V/1T-ZrS2 monolayer with one upper-face S monovacancy (one V atom, no substrate) (adsorption from the upper side, 47 sheet atoms per supercell) was studied in r2SCAN+rVV10 (remark: the spin state depends on the k-mesh), where its highest filled level relative to the vacuum (on the atom's side) equals -4.93 eV and its lowest empty level relative to the vacuum (on the atom's side) equals -4.77 eV.
a single S atom on freestanding graphene with a pore formed by removing one C₆ ring and replacing the 6 edge atoms with O (translocation transition state) was studied in r2SCAN+rVV10, where its net spin moment equals 2 μB.